Simulation summary

Formula & Space group & System & Theory & Remark & Result \\
\hline
clean Si(001)-2×1 & - & band of the Ge-H stretch of GeH bonded to three Si (one mode per cell) at the reacting site after the step AsH3(g) → AsH2* + H* (at neighbouring atoms of two dimers in one row (bare Ge and bare Ge)), 2.4 nm² cell & rev-vdW-DF2 & the product may have lower forms & mean length of the stretching bonds 1.549 Å \\
the gas-phase reaction Ag(OMe) → Ag + OMe & - & - & a collision-limit estimate on ωB97M-V//PBE0-D3(BJ) & not checked against measurements & log10 of an upper bound on the high-pressure rate constant in s⁻¹ (200 °C) -3.6; log10 of an upper bound on the high-pressure rate constant in s⁻¹ (300 °C) -0.3; log10 of an upper bound on the high-pressure rate constant in s⁻¹ (400 °C) 2.1 \\
M-phase (P21/c) Hf$_{0.5}$Zr$_{0.5}$O$_{2}$ (110) film with 8 layers of metal ions and vacuum on both sides & - & Hf and Zr in alternate planes, with 1 × (O replaced by NH) on each face per 38 Å² cell & one-shot HSE06 on r2SCAN+rVV10 orbitals and geometries & not checked against measurements & surface energy (mean of both faces, relative to the crystal and free NH3 and H2O at 0 K) 1.91 J/m²; energy relative to the bulk monoclinic (P21/c) phase and free NH3 and H2O at 0 K 570.4 meV per cation; energy of the crystal that it was cut from relative to the bulk monoclinic (P21/c) phase 0.1 meV per cation; energy change from the bare film (per O replaced by NH, taking up NH3 and giving off H2O, negative if favorable) 1.122 eV \\
amorphous In-Ga-Zn oxide (In:Ga:Zn = 1:1:2) & - & H atom (neighbours Zn at 1.68 Å (which has 4 O), Ga at 1.70 Å (4 O); nearest O at 2.47 and 2.51 Å) at interstitial H (charge -1; as H on metal; nearest metals Zn at 1.7 Å, Ga at 1.7 Å, Zn at 2.9 Å, Zn at 3.0 Å and In at 3.3 Å) & LAK on r2SCAN geometries & such values missed their lab check, which had only other elements; a learned potential made the glass; usually not the lowest form at this charge; includes a lasting rearrangement of the glass & quadrupole coupling C_Q of ²H 0.049 MHz; field-gradient asymmetry η 0.85 \\
the reaction HCl* → Cl* + H* on Si-terminated tetragonal MoSi2(112) precovered with 9.7 N per nm² & - & 1.24 nm² cell & harmonic transition-state theory on rev-vdW-DF2 & this method missed its lab check on clean surfaces' barriers; the surface itself rearranges; an adsorbed state may be short-lived; only a state on top of the layer, and a chemisorbed one may have been missed; the layer has a lower arrangement that the search missed; the barrier may be too high, as the path starts above the reactants' lowest state; may include a further rebuilding of the surface & log10 of the forward rate constant in s⁻¹ (200 °C) 8.0; log10 of the forward rate constant in s⁻¹ (300 °C) 8.8; log10 of the forward rate constant in s⁻¹ (400 °C) 9.5 \\
monoclinic (P21/c) Hf0.5Zr0.5O2 with Mg on 6.25% of the cation sites and compensating vacancies on 3.12% of the O sites & - & stress-free, one quasi-random Hf15Zr15Mg2O62 cell & hybrid DFT (HSE06) & not checked against measurements & mean optical permittivity 4.26 \\
gas-phase reaction Ru(chd)(CO)2 + cyclo[NHSiH2NHSiH2] → RuH(cyclo[NSiH2NHSiH2])(chd)(CO)2 & - & second reactant: a molecular model of a silazane ring of two Si; surface modeled: silicon nitride; chd: 1,3-cyclohexadiene & ωB97X-D3(BJ) & a structure keeps a stray imaginary mode & activation entropy at 298 K and 1 bar (from separated reactants, singlet path) -175.3 J/(mol K); zero-point contribution to the activation enthalpy (from separated reactants, singlet path) -7.6 kJ/mol \\
4H-SiC & P63mc & N on C's site next to interstitial O, 4H polytype, charge 0, spin 1/2, on the quasi-cubic site of C, about Cs symmetry, nucleus: Si with 1 N at 1.81 Å and 3 C at 1.87 Å, 2.73 Å from the atom with the most spin & DD-PBE0 on HSE06 geometries & this charge is never the stable one & net spin on the atom (in its Voronoi cell) 0.059 electrons \\
an isolated pair of neutral He and I atoms & - & lowest electronic state found, head-on collision, by centre-of-mass energy & scalar-relativistic ωB97M-V & not checked against measurements & distance of closest approach (at 1000 eV) 0.290 Å; distance of closest approach (at 3000 eV) 0.1662 Å \\
gaseous Sn(NMe2)3⁺ & - & singlet, cation of: tris(dimethylamido)tin & ωB97X-D3(BJ) & - & zero-point energy 6.762 eV \\
ruthenium adatom on the mixed aluminum–ruthenium termination of Os$_{2}$Al$_{3}$-type Ru$_{2}$Al$_{3}$(110) & - & ideal cut & RPBE & the same calculation in r2SCAN missed its lab check on pure metals' adatoms; its lowest form is Ru on Al's site plus Al adatom; uses lower magnetic states in which it wasn't relaxed; this ideal face wouldn't be stable in equilibrium & migration barrier (along [-110]) 0.92 eV; activation energy of diffusion, formation plus migration (along [-110], stoichiometric crystal at 300 °C) 2.38 eV; migration barrier counted from the lowest metastable state on its path (along [-110]) 0.37 eV; saddle-point energy relative to the unreconstructed defect (along [-110]) 0.50 eV; migration barrier (across [-110]) 1.16 eV; activation energy of diffusion, formation plus migration (across [-110], stoichiometric crystal at 300 °C) 2.62 eV \\
aqueous cleavage of the Si-O bond of Si(OSi(OH)3)2(OH)-OSi(OH)3 (a cluster model of SiO2) by HF with H3O⁺ & - & 3 further explicit waters, etchant at 1 mol/L, its parts already together, associative path & ωB97M-V/C-PCM//B3LYP-D4 & this method missed its lab check & Gibbs energy barrier at 25 °C (largest rise from the reactants or any minimum reached first) 69.7 kJ/mol; log10 of the Eyring rate per bond in s⁻¹ (25 °C, 1 mol/L of preassociated etchant) 0.6 \\
gaseous RhCl(OH) & - & name: chloro(hydroxo)rhodium & B2GP-PLYP-D3(BJ)//ωB97X-D3(BJ) & not checked against measurements & vertical ionization energy 9.93 eV; adiabatic ionization energy 9.58 eV; vertical electron affinity 2.54 eV; adiabatic electron affinity 2.68 eV; anion vertical detachment energy 2.92 eV \\
V_O complex with 2 N replacing 2 neighboring O, near the a-HfO$_{2}$/a-In$_{2}$O$_{3}$ interface & - & 1.3 Å into the amorphous In2O3 from interface 1 & HISS & one site in one model; a metastable level in HSE06; a nearby site is lower; a lower state of another sort isn't counted; the same calculation in HSE06 missed its lab check & transition level above valence band of amorphous In2O3 (+3/+2) 1.01 eV \\
wurtzite zinc oxide & - & N$_\text{O}$, charge +2, spin 1/2, about Cs symmetry, nucleus: O with 4 Zn at 1.96 to 1.99 Å, 3.28 Å from the atom with the most spin, mean of 2 alike & PBEsol on HSE06 geometries & this charge is never the stable one & isotropic ¹⁷O hyperfine coupling a -9.77 MHz; axial ¹⁷O hyperfine coupling b (A∥ = a + 2b) -3.75 MHz; quadrupole coupling eQVzz/h of ¹⁷O -0.70 MHz; net spin on the atom (in its Voronoi cell) 0.024 electrons \\
PtSn$_{4}$ & Ccce, orthorhombic & r2SCAN structure, axes c < a < b & DFT-PBEsol & - & ballistic conductance per area (across the (001) plane) 0.341 ×10¹⁵ S/m²; ballistic conductance per area (across the (100) plane) 0.323 ×10¹⁵ S/m²; ballistic conductance per area (across the (010) plane) 0.312 ×10¹⁵ S/m²; ballistic conductance per area (across the (110) plane) 0.328 ×10¹⁵ S/m²; ballistic conductance per area (across the (101) plane) 0.338 ×10¹⁵ S/m²; ballistic conductance per area (across the (011) plane) 0.349 ×10¹⁵ S/m² \\
an isolated pair of neutral H and La atoms & - & lowest electronic state found, spin-unrestricted & scalar-relativistic LDA & unlike r2SCAN's & net number of unpaired spins (1.4 Å apart) 0.00; net number of unpaired spins (1.5 Å apart) 0.00; net number of unpaired spins (1.6 Å apart) 0.00 \\
Si–O bond-breaking reaction of the SiO$_{2}$ model cluster Si(OH)F$_{2}$-OSiH$_{3}$ with HF and HCl in water & - & 3 further explicit waters, etchant at 1 mol/L, its parts already together, associative path & B3LYP-D4/C-PCM & this method missed its lab check & Gibbs energy rise at 25 °C (between the two points that set ωB97M-V's barrier) 48.6 kJ/mol \\
CuAu-I ordered InGaAs$_{2}$ & P-4m2, tetragonal & Li diffusing interstitially, an ordered alloy, path: the lowest for long-range travel within one plane, charge +1 & hybrid DFT (HSE06) & a rival form or path lies close; not checked against measurements & migration volume (positive if pressure raises the barrier) 2.2 Å³; slope of the migration barrier with tensile biaxial strain in the (001) plane -10 meV/%; slope of the migration barrier with tensile strain under uniaxial stress along [100] of the tetragonal cell (minimum over orientations) -7 meV/%; slope of the migration barrier with tensile strain under uniaxial stress along [100] of the tetragonal cell (maximum over orientations) -3 meV/% \\
methylated a-SiO$_{2}$ (SiOCH model) with 2.8 Si-CH$_{3}$ and 1.4 OH per nm² & - & (ethylcyclopentadienyl)(pyrrolyl)ruthenium adsorbed on a full inhibitor layer of bis(dimethylamino)dimethylsilane (bound by SiMe2(NMe2)2 + H* → SiC4H12N* + C2H7N; 0.7 per nm²), 1.45 nm² cell & HSE06-D3(BJ)//r2SCAN+rVV10 & not checked against measurements; one patch of a glass that a learned potential made; the slab may have a lower form & molecular adsorption energy (negative if bound) -0.80 eV \\
tantalum carbide & Fm-3m, cubic & vacancy-mediated migration of Ni, on C's site, paired with a vacancy of C & DFT (r2SCAN) & this method missed its lab check & activation energy of diffusion at a fixed vacancy concentration 2.66 eV \\
the gas-phase addition MoO2Br2 + HCHO → Mo(HCOO)(OH)Br2 & - & - & ωB97X-D3(BJ) & - & transition-state entropy at 298 K and 1 bar (relative to the separated reactants, triplet path, step 1 of 2) -146.5 J/(mol K); zero-point contribution to the transition-state enthalpy (relative to the separated reactants, triplet path, step 1 of 2) 4.7 kJ/mol \\
neutral Mn atom interacting with a neutral Mo atom in vacuum & - & lowest electronic state found, head-on collision, by centre-of-mass energy & scalar-relativistic Hartree-Fock & not checked against measurements & distance of closest approach (at 3 eV) 2.058 Å; distance of closest approach (at 10 eV) 1.637 Å; distance of closest approach (at 30 eV) 1.288 Å; distance of closest approach (at 100 eV) 1.008 Å; distance of closest approach (at 300 eV) 0.798 Å; distance of closest approach (at 1000 eV) 0.595 Å \\
amorphous In-Ga-Zn oxide (In:Ga:Zn = 2:1:2) & - & O atom (bonded to 3 In and 1 Ga at 2.08 to 2.25 Å), defect-free, quenched sample 2 & DFT (r2SCAN) & such values missed their lab check; a learned potential made the glass & quadrupole coupling C_Q of ¹⁷O 2.61 MHz; field-gradient asymmetry η 0.28 \\
Al–F bond cleavage in AlF$_{2}$(H$_{2}$O)$_{3}$-F by HF in aqueous solution & - & 3 further explicit waters, etchant at 1 mol/L, a path on which the metal first binds the new group & PBE0-D3(BJ)/SMD//B3LYP-D4 & this method missed its lab check; ωB97M-V's barriers on metals are below measured ones & Gibbs energy barrier at 25 °C (largest rise from the reactants or any minimum reached first) 36.8 kJ/mol; log10 of the Eyring rate per bond in s⁻¹ (25 °C, 1 mol/L of etchant) 6.4 \\
Co-for-Al substitution at the Σ5 (310)[001] symmetric tilt grain boundary in NiAl of CsCl type & - & one solute atom per 0.78 nm² & DFT (r2SCAN) & not checked against measurements; the host has moments that may be an artifact & Rice-Wang change in the work of separation per solute atom (negative if embrittling) (solute at its most stable site on either fracture surface) 0.28 eV; change in the work of separation per area (solute at its most stable site on either fracture surface) 0.06 J/m²; free-surface segregation energy from a substitutional site in bulk NiAl (negative if bound) (solute at its most stable site on either fracture surface) -0.07 eV \\
Y2CuGe6 & Amm2 & r2SCAN structure, axes b < a < c & LAK & - & ballistic conductance per area (across the (111) plane) 0.300 ×10¹⁵ S/m² \\
NCl$_{2}$⁺ + Br + 2e⁻ channel in electron ionization of gaseous NCl$_{2}$Br & - & - & PBE0-D3(BJ)//ωB97X-D3(BJ) & not checked against measurements & thermochemical threshold energy at 0 K 11.03 eV \\
bare m-HfO$_{2}$(-111) surface & - & ordered monolayer of the carboxylic acid C7H6O2 (R-COOH → RCOO* + H*, R = phenyl, H* on a surface anion), 4.58 molecules per nm², 2 per cell & r2SCAN+rVV10 on rev-vdW-DF2 geometries & not checked against measurements & reaction energy per molecule (from the uncoated surface and the gas, negative if favourable) -2.62 eV \\
NaCl-type Al$_{0.75}$Sc$_{0.25}$N with beryllium substituting for 4.17% of the cations and oxygen for 4.17% of the anions & - & stress-free, one quasi-random Al34Sc12Be2N46O2 cell & HSE06 on r2SCAN+rVV10 geometries & the same calculation in r2SCAN+rVV10 missed its lab check & energy relative to the wurtzite phase 177.6 meV per formula unit \\
the gas-phase oxidative addition Ru(CO)3 + CH4 → RuH(CH3)(CO)3 & - & - & r2SCAN-D4//ωB97X-D3(BJ) & the same calculation in ωB97M-V missed its lab check on activation energies; part of the path wasn't followed, so the barrier may be higher & transition-state enthalpy at 298 K (relative to the separated reactants, singlet path) -11.1 kJ/mol \\
Ga-doped zinc-blende Al$_{0.67}$Sc$_{0.33}$N (16.7% of cations replaced) & - & stress-free, one quasi-random Al24Sc16Ga8N48 cell & r2SCAN+rVV10 & - & effective coordination number of N 3.8; mean bond length of N 1.960 Å \\